First-principles data

SrAuMnAs2 (I-4m2) / optB88-vdW / density of states within about 0.2 eV of the Fermi energy: 0.258 states/eV per atom / spin polarization around the Fermi energy: 65.19 % / max. atomic spin moment ms: 3.714 μ_B
AgAsCl₄ (P1̄, #2) / PBE+D3(BJ) / density of states within about 0.2 eV of the Fermi energy: 0.713 states/eV per atom
HCoSe₂ (Cmcm, #63), at 2.5 GPa / DFT (LDA) / density of states within about 0.2 eV of the Fermi energy: 0.486 states/eV per atom
IrAl2 (P4/mmm) / revTPSS / density of states within about 0.2 eV of the Fermi energy: 0.330 states/eV per atom / average vF: 8.317 10⁵ m/s
Pd2InAl3 (Fmm2) / DFT-PBE / density of states within about 0.2 eV of the Fermi energy: 0.404 states/eV per atom
Sn3Si2Ge5 (R3m), +0.8% uniaxial strain along [0001] / DFT-PBE / density of states within about 0.2 eV of the Fermi energy: 0.072 states/eV per atom / elastic strain energy: 0.508 meV atom⁻¹ / tension-positive uniaxial stress: 0.800 GPa
Ir₂PtNiSi₄ (Pm, #6) / DFT-PBE / density of states within about 0.2 eV of the Fermi energy: 0.239 states/eV per atom
In₂O₃ (indium oxide) (P3̄m1, #164), in the Y₂O₃ lattice / DFT-PBE / density of states within about 0.2 eV of the Fermi energy: 0.019 states/eV per atom
Ru₃CoAl₆ (P3m1, #156), uniaxial strain ∥ [11̄00]: +1%, transverse dimensions constant / DFT-PBEsol / density of states within about 0.2 eV of the Fermi energy: 0.513 states/eV per atom / elastic strain energy: 1.053 meV atom⁻¹ / tension-positive uniaxial stress: 2.368 GPa
HgGaTe2 (P-6m2), on the lattice of InGaTe2 / vdW-DF / density of states within about 0.2 eV of the Fermi energy: 0.489 states/eV per atom
Cu₂GeHfO₄ (P3̄m1, #164) / vdW-DF / density of states within about 0.2 eV of the Fermi energy: 0.302 states/eV per atom
TaVCN (Pmm2), -1.5% uniaxial strain along [100] / PBE+rVV10L / density of states within about 0.2 eV of the Fermi energy: 0.664 states/eV per atom